Simulation summary

[AM05] RhAlK₂SeS₃ (Cm, No. 8), (1+1) SL (remark: doubtful: it includes the strain energy of another functional's geometry): enthalpy of formation = -0.90 eV/atom
[r²SCAN] GaAlCuAgSe₂Te₂ (C2, No. 5), (1+1) SL: enthalpy of formation = -0.49 eV/atom
[r²SCAN] SnCr₁₀Ge (Cmmm, No. 65), (1+1) SL: enthalpy of formation = 0.32 eV/atom
[AM05] Sn₂Ir₂SeS (Pc, No. 7), (2+2) SL (remark: doubtful: it includes the strain energy of another functional's geometry): enthalpy of formation = -0.42 eV/atom
[r²SCAN] Nb₂TaSiGe (Pmc2₁, No. 26), (4+4) SL: enthalpy of formation = -0.58 eV/atom
[TM] TiTaRe4 (F-43m) (remark: doubtful: it includes the strain energy of another functional's geometry): enthalpy of formation = -0.11 eV/atom
[N12] Zr₂Hf₂C₂SeS (P3m1, No. 156), (2+2) SL: enthalpy of formation = -1.31 eV/atom
[r²SCAN] SrNa₂S₂ (P-3m1, No. 164): enthalpy of formation = -1.74 eV/atom